Computed values

Q: What does r2SCAN meta-GGA give for spinel LiTi2O4 (space group Fd-3m) (remark: the magnetic order is undecided)?
A: The magnetization M is 0.08 μ_B/atom.

Task: estimate the HSE06 hybrid DFT result for KGa5SnP6 (potassium gallium tin phosphide) (space group P3m1).
Answer: magnetization M 0.00 μ_B/atom

Task: estimate the GGA-PBEsol result for the Ta-Sn compound Ta3Sn (space group Pm-3n).
Answer: magnetization M 0.00 μ_B/atom

Q: What does r2SCAN meta-GGA give for CaMnSiS4 (space group C2/c)?
A: The magnetization M is 0.00 μ_B/atom.

Task: estimate the r2SCAN meta-GGA result for CaHfNi2Sb2 (calcium hafnium nickel antimonide) (space group I-42d).
Answer: magnetization M 0.00 μ_B/atom

Task: estimate the r2SCAN meta-GGA result for Ba11InSb3As6 (space group Iba2).
Answer: magnetization M 0.00 μ_B/atom

Q: What does GGA-PBEsol give for the Ti-Cu-Al compound Ti2CuAl5 (space group Pmmm)?
A: The magnetization M is 0.00 μ_B/atom.

Q: What does r2SCAN meta-GGA give for TiV2C3 (titanium vanadium carbide) (space group I4/mmm)?
A: The magnetization M is 0.00 μ_B/atom.

Q: What does rev-vdW-DF2 give for As2Te2Se (space group P21)?
A: The magnetization M is 0.00 μ_B/atom.

Task: estimate the r²SCAN+rVV10 result for YRu3Si2 (yttrium ruthenium silicide) (space group Cccm) (remark: the magnetic order is undecided).
Answer: magnetization M 0.13 μ_B/atom

Task: estimate the r2SCAN meta-GGA result for K6AlAs2 (potassium aluminum arsenide) (space group Ibam) (remark: the magnetic order is undecided).
Answer: magnetization M 0.06 μ_B/atom

Task: estimate the r2SCAN meta-GGA result for the Nb-Cu-Ga-Al compound NbCuGaAl (space group Pmmm).
Answer: magnetization M 0.00 μ_B/atom

Task: estimate the r²SCAN+rVV10 result for ordered ScGe0.5Si0.5 (space group Amm2).
Answer: magnetization M 0.00 μ_B/atom

Task: estimate the r²SCAN+rVV10 result for Hg2PoTe (space group Cmmm).
Answer: magnetization M 0.00 μ_B/atom

Q: What does r²SCAN+rVV10 give for WMoTe4 (space group P-6m2)?
A: The magnetization M is 0.00 μ_B/atom.

Task: estimate the HSE06 hybrid DFT result for KCuZnP4 (potassium copper zinc phosphide) (space group F222).
Answer: magnetization M 0.00 μ_B/atom

Q: What does r2SCAN meta-GGA give for MgHg4Cd3 (space group I4/mmm)?
A: The magnetization M is 0.00 μ_B/atom.

Q: What does r²SCAN+rVV10 give for Cs2MgCd2Te4 (cesium magnesium cadmium telluride) (space group Pnma)?
A: The magnetization M is 0.00 μ_B/atom.

Task: estimate the r2SCAN meta-GGA result for TmCr6GaGe5 (space group Pm) (remark: 4f moments left out).
Answer: magnetization M 0.00 μ_B/atom

Task: estimate the r²SCAN+rVV10 result for Zn4Sb2Te3 (space group P-4).
Answer: magnetization M 0.00 μ_B/atom

Task: estimate the r²SCAN+U result for LiSnMoF6 (lithium tin molybdenum fluoride) (space group P-31c) (remark: the magnetic order is undecided).
Answer: magnetization M 0.33 μ_B/atom

Q: What does r2SCAN meta-GGA give for Ir4Si5 (iridium silicide) (space group P-4c2)?
A: The magnetization M is 0.00 μ_B/atom.

Task: estimate the r2SCAN meta-GGA result for MnCd2 (space group Immm).
Answer: magnetization M 0.00 μ_B/atom

Q: What does r²SCAN+rVV10 give for H12B3P2N (space group Amm2)?
A: The magnetization M is 0.00 μ_B/atom.